[GGA-PBEsol] In5NP4 (No. 160), -3% [0001] uniaxial strain: mean atomic volume = 23.0 Å³/atom
[SG4] SrPdCuGe2 (No. 119), at a pressure of 12 GPa: mean atomic volume = 16.9 Å³/atom
[AM05] Ba2Ag2S2Se (No. 12): mean atomic volume = 27.8 Å³/atom
[GGA-PBEsol] LuLiO2 (No. 194): mean atomic volume = 14.0 Å³/atom
[MS-B86bl] Nb2Ni4Al3Ge3 (No. 139): mean atomic volume = 13.5 Å³/atom
[r2SCAN-L] Hf3SiO8 (No. 215): mean atomic volume = 10.3 Å³/atom
[r2SCAN+D3(BJ)-ATM] InB3P2Sb2 (P3m1): mean atomic volume = 17.9 Å³/atom
[PET-OMat-S (machine-learned potential)] CSi11 (P-4m2): mean atomic volume = 18.5 Å³/atom